Simulation summary

Q: What does PET-OMat-S (machine-learned potential) give for Mo4Nb3W4 (space group C2/m)?
A: The bulk modulus is 246 GPa.

Q: What does GGA-PBEsol give for Hg2InRbTe4 (space group I222)?
A: The bulk modulus is 15 GPa.

Task: estimate the PET-OMat-S (machine-learned potential) result for CsTl2NbTeSe3 (space group Cm).
Answer: bulk modulus 8 GPa

Task: estimate the PET-OMat-S (machine-learned potential) result for Co5Fe2Ni2Pd3 (space group C2/m).
Answer: bulk modulus 163 GPa

Task: estimate the PET-OMat-S (machine-learned potential) result for C2HfTi3 (space group P-3m1).
Answer: bulk modulus 130 GPa

Task: estimate the GGA-PBEsol result for Nb4W3Mo4 (space group C2/m).
Answer: bulk modulus 256 GPa

Q: What does MACE-MPA-0 (machine-learned potential) give for PdPt5Sn8 (space group P2/m)?
A: The bulk modulus is 98 GPa.

Q: What does GGA-PBEsol give for AlPt4Sr2Zn3 (space group P-4m2)?
A: The bulk modulus is 105 GPa.

Task: estimate the PET-MAD-S 1.6+D3(BJ) (machine-learned potential) result for CuMgP (space group P63mc).
Answer: bulk modulus 97 GPa

Task: estimate the PET-OMat-S (machine-learned potential) result for Pb4S3Se2Sn4Te3 (space group Pm).
Answer: bulk modulus 28 GPa

Q: What does SevenNet-0 (machine-learned potential) give for Li4IrO5 (space group I4/m) (remark: doubtful: it relaxed to a cell whose proportions differ from the given one's by over 8%)?
A: The bulk modulus is 52 GPa.

Q: What does PET-OMAD-S (machine-learned potential) give for ZnCu3S4 (space group P-43m)?
A: The bulk modulus is 88 GPa.

Task: estimate the PET-MAD-S 1.6 (machine-learned potential) result for NbMo5 (space group C2/m).
Answer: bulk modulus 165 GPa

Task: estimate the GGA-PBEsol result for CaNRhSi (space group P4/nmm).
Answer: bulk modulus 127 GPa

Q: What does GGA-PBEsol give for AcBi2Li2Rb (space group C2/m)?
A: The bulk modulus is 22 GPa.

Q: What does r²SCAN give for Rb3LuSc2Po6 (space group C2/m)?
A: The bulk modulus is 28 GPa.